First-principles data

compound	symmetry	case	theory	remark	result
CrTaCN	#156	-	DFT-r2SCAN	-	density of states within about 0.2 eV of the Fermi level 0.490 states/eV per atom; mean Fermi velocity 2.686 10⁵ m/s
ordered Sn₀.₅Ge₀.₅Se	-	nanosheet	DFT-PBE	doubtful	electron affinity 3.36 eV